DFT results

crystal  space group  functional  result
L12-ordered Fe3Pt  -  DFT-r2SCAN  unscreened plasma energy of free electrons 6.14 eV; plasmonic quality −ε1/ε2 at 633 nm 0.27; sunlight absorbed by an opaque piece 35 %; daylight through a 10 nm film 23 %; mean interband ε2 from 800 to 2500 nm 38
Lu4Rh7Ge6  Im-3m  DFT-r2SCAN  unscreened plasma energy of free electrons 2.87 eV; lowest plasmon 17.12 eV; sunlight absorbed by an opaque piece 48 %; daylight through a 10 nm film 17 %; mean interband ε2 from 800 to 2500 nm 22
MgNiRh2C  P4/mmm  DFT-r2SCAN  unscreened plasma energy of free electrons 2.08 eV; least unscreened plasma energy over polarisations 1.92 eV; lowest plasmon 16.25 eV; plasmonic quality −ε1/ε2 at 633 nm 0.24; sunlight absorbed by an opaque piece 41 %; daylight through a 10 nm film 24 %
YV2Ru2  I4/mmm  DFT-r2SCAN  unscreened plasma energy of free electrons 3.01 eV; least unscreened plasma energy over polarisations 2.85 eV; lowest plasmon 12.96 eV; sunlight absorbed by an opaque piece 45 %; daylight through a 10 nm film 21 %; width of hyperbolic range 0.00 eV
Ca3Ni4Si4  I-43m  DFT-r2SCAN  unscreened plasma energy of free electrons 3.12 eV; lowest plasmon 15.74 eV; plasmonic quality −ε1/ε2 at 633 nm 0.08; sunlight absorbed by an opaque piece 49 %; daylight through a 10 nm film 29 %; mean interband ε2 from 800 to 2500 nm 19
Zr6CoSb2  P-62m  DFT-r2SCAN  unscreened plasma energy of free electrons 3.18 eV; least unscreened plasma energy over polarisations 1.82 eV; lowest plasmon 17.14 eV; sunlight absorbed by an opaque piece 45 %; daylight through a 10 nm film 24 %; width of hyperbolic range 0.00 eV
Sc4HfNi5  P4/mmm  DFT-r2SCAN  unscreened plasma energy of free electrons 5.65 eV; least unscreened plasma energy over polarisations 5.16 eV; lowest plasmon 13.62 eV; sunlight absorbed by an opaque piece 42 %; daylight through a 10 nm film 45 %; width of hyperbolic range 0.00 eV
ScMgRuPd  P4mm  DFT-r2SCAN  unscreened plasma energy of free electrons 4.61 eV; least unscreened plasma energy over polarisations 4.16 eV; lowest plasmon 8.99 eV; plasmonic quality −ε1/ε2 at 633 nm 0.51; sunlight absorbed by an opaque piece 40 %; daylight through a 10 nm film 34 %
Sr2PtGe2  C2/m  DFT-r2SCAN  unscreened plasma energy of free electrons 2.61 eV; least unscreened plasma energy over polarisations 1.05 eV; lowest plasmon 12.59 eV; sunlight absorbed by an opaque piece 52 %; daylight through a 10 nm film 36 %; width of hyperbolic range 0.35 eV
Ca2Mg3Ag4  Cmce  DFT-r2SCAN  unscreened plasma energy of free electrons 4.90 eV; least unscreened plasma energy over polarisations 4.52 eV; lowest plasmon 9.31 eV; plasmonic quality −ε1/ε2 at 633 nm 2.4; sunlight absorbed by an opaque piece 16 %; daylight through a 10 nm film 43 %
Cu2AuZn  Pmm2  DFT-r2SCAN  unscreened plasma energy of free electrons 8.39 eV; least unscreened plasma energy over polarisations 8.29 eV; plasmonic quality −ε1/ε2 at 633 nm 3.6; sunlight absorbed by an opaque piece 19 %; daylight through a 10 nm film 48 %; width of hyperbolic range 0.00 eV
Y2Fe3Al  P6_3/mmc  DFT-r2SCAN  unscreened plasma energy of free electrons 2.02 eV; lowest plasmon 15.09 eV; sunlight absorbed by an opaque piece 42 %; daylight through a 10 nm film 23 %; width of hyperbolic range 0.00 eV; mean interband ε2 from 800 to 2500 nm 39